{"formula": "dissociation of adsorbed EtCp into cyclo[C(CHCH3)CHCHCHCH]* and H* on the Ru(0001) surface", "xc": "optB88-vdW//rev-vdW-DF2", "remark": "the same calculation in rev-vdW-DF2 missed its lab check", "barrier height from the adsorbed reactant to the transition state [eV]": 0.24}
{"formula": "AlHF(a) → AlF(a) + H(a) on the Al-terminated (110) face of Al3Ti", "xc": "rev-vdW-DF2", "remark": "this method missed its lab check", "barrier height from the adsorbed reactant to the transition state [eV]": 0.43}
{"formula": "reaction cyclo[CH2CH2CHCHCH]* → CpH* + H* on Si-terminated MnP-type RhSi(011) (axes b < a < c)", "xc": "RPBE//rev-vdW-DF2", "barrier height from the adsorbed reactant to the transition state [eV]": 0.92}
{"formula": "the reaction Mo(NO)* → Mo* + NO* on Mo(321)", "xc": "rev-vdW-DF2", "remark": "this method missed its lab check; a ligand is bound by another atom than usual", "barrier height from the adsorbed reactant to the transition state [eV]": 0.61}
{"formula": "H atom transfer from adsorbed SiH2CH3 to the Si-terminated (112) surface of tetragonal MoSi2, leaving SiHCH3*", "xc": "rev-vdW-DF2", "remark": "this method missed its lab check; the saddle has no imaginary mode on a rigid slab", "barrier height from the adsorbed reactant to the transition state [eV]": 0.26}
{"formula": "breakdown of Si2 already adsorbed on mixed aluminum/rhodium-terminated RhAl(110) into 2 adsorbed silicon atoms", "xc": "RPBE//rev-vdW-DF2", "remark": "an adsorbate's atoms are at most weakly bonded to each other", "barrier height from the adsorbed reactant to the transition state [eV]": 0.11}
{"formula": "dissociation of SiI3N(C(CH3)(NCH3))(CH3)* into Me-amd* and SiI3* on Si-terminated CoSi2(111)", "case": "Me-amd: N,N'-dimethylacetamidinate", "xc": "r2SCAN+rVV10//rev-vdW-DF2", "remark": "the same calculation in rev-vdW-DF2 missed its lab check; a lower, chelated state may have been missed; only an estimate, as no saddle converged", "barrier height from the adsorbed reactant to the transition state [eV]": 0.60}
{"formula": "reaction Rh(acac)(cod)* → Rh(cyclo[CH2CH2CHCHCH2CHCHCH])(acac)* + H* on Rh(111) precovered with 3.8 NH per nm²", "case": "1.57 nm² cell, acac: acetylacetonate, cod: 1,5-cyclooctadiene", "xc": "optB88-vdW//rev-vdW-DF2", "remark": "the same calculation in rev-vdW-DF2 missed its lab check on clean surfaces' barriers", "barrier height from the adsorbed reactant to the transition state [eV]": 1.06, "ΔΔE_TS (covered − clean, each vs. gas phase) [eV]": 0.89}
{"formula": "the reaction Si2H6* → SiH3SiH2* + H* on Si-terminated HfSi(210) (axes b < c < a)", "xc": "r2SCAN+rVV10//rev-vdW-DF2", "remark": "the same calculation in rev-vdW-DF2 missed its lab check", "barrier height from the adsorbed reactant to the transition state [eV]": 0.28, "transition-state energy relative to the gas-phase reactant [eV]": -1.50}
{"formula": "the reaction BCl* → B* + Cl* on Cu(111)", "xc": "r2SCAN+rVV10//rev-vdW-DF2", "remark": "the same calculation in rev-vdW-DF2 missed its lab check", "barrier height from the adsorbed reactant to the transition state [eV]": 1.46}
{"formula": "reaction TiCpCl2* → TiCpCl* + Cl* on Si-terminated C54-TiSi2(111)", "xc": "RPBE//rev-vdW-DF2", "barrier height from the adsorbed reactant to the transition state [eV]": 0.37}
{"formula": "dissociation of adsorbed SiI3CH3 to adsorbed CH3 and SiI3 on Si-terminated TiSi(210) (lattice constants b < c < a)", "xc": "RPBE//rev-vdW-DF2", "remark": "an adsorbate has partly split; only an estimate, as no saddle converged; further bonds break past the saddle", "barrier height from the adsorbed reactant to the transition state [eV]": 1.50}
{"formula": "the reaction MoCl5* → MoCl4* + Cl* on Si-terminated Mo3Si(110)", "xc": "optB88-vdW//rev-vdW-DF2", "remark": "the same calculation in rev-vdW-DF2 missed its lab check; the saddle has no imaginary mode on a rigid slab; it probably has a faster way to split", "barrier height from the adsorbed reactant to the transition state [eV]": 0.14, "transition-state energy relative to the gas-phase reactant [eV]": -3.50}
{"formula": "the reaction CHNH* → CNH* + H* on Si/Ti-terminated Ti5Si3(0001)", "xc": "r2SCAN+rVV10//rev-vdW-DF2", "remark": "the same calculation in rev-vdW-DF2 missed its lab check; run without spin, with rev-vdW-DF2's change with spin added; the program warned about an electronic state; the barrier may be too low, as DFT didn't follow the whole path", "barrier height from the adsorbed reactant to the transition state [eV]": 1.14}
{"formula": "reaction Al(N(CH3)2)2(Me-amd)* → Al(N(CH3)2)2* + Me-amd* on Al-terminated θ-CuAl2(001)", "case": "Me-amd: N,N'-dimethylacetamidinate", "xc": "optB88-vdW//rev-vdW-DF2", "remark": "the same calculation in rev-vdW-DF2 missed its lab check", "barrier height from the adsorbed reactant to the transition state [eV]": 0.69, "transition-state energy relative to the gas-phase reactant [eV]": -1.99}
{"formula": "splitting of Al(C2H5)3Cl* into Al(C2H5)2Cl* + C2H5* on the mixed aluminum/scandium-terminated Al3Sc(111) surface", "xc": "RPBE//rev-vdW-DF2", "barrier height from the adsorbed reactant to the transition state [eV]": 0.54}
{"formula": "O elimination from cyclo[CH(O)CHCH2CH2CHCH]* on Ir(211) to give chd* + O*", "case": "chd: 1,3-cyclohexadiene", "xc": "r2SCAN+rVV10//rev-vdW-DF2", "remark": "the same calculation in rev-vdW-DF2 missed its lab check", "barrier height from the adsorbed reactant to the transition state [eV]": 0.89}
{"formula": "Al(CH3)3Cl(a) → Al(CH3)3(a) + Cl(a) on the Al-terminated (100) face of RuAl", "xc": "r2SCAN+rVV10//rev-vdW-DF2", "remark": "the same calculation in rev-vdW-DF2 missed its lab check; an adsorbate has partly split", "barrier height from the adsorbed reactant to the transition state [eV]": 0.08}
{"formula": "reaction cyclo[CH2CH2CH2CH2CH2CH2]* → cyclo[CH2CH2CH2CH2CH2CH]* + H* on Mo/N-terminated β-Mo2N(001)", "xc": "rev-vdW-DF2", "remark": "this method missed its lab check", "barrier height from the adsorbed reactant to the transition state [eV]": 0.70, "transition-state energy relative to the gas-phase reactant [eV]": 0.02}
{"formula": "the reaction Al(CH3O)(CH3)* → Al(CH3)* + CH3O* on Al-terminated Al3Ta(110)", "xc": "rev-vdW-DF2", "remark": "this method missed its lab check", "barrier height from the adsorbed reactant to the transition state [eV]": 0.76}
{"formula": "elementary step SiFCH3* → SiCH3* + F* on the Ni-terminated (100) surface of δ-Ni2Si (axes b < a < c)", "xc": "RPBE//rev-vdW-DF2", "barrier height from the adsorbed reactant to the transition state [eV]": 0.74}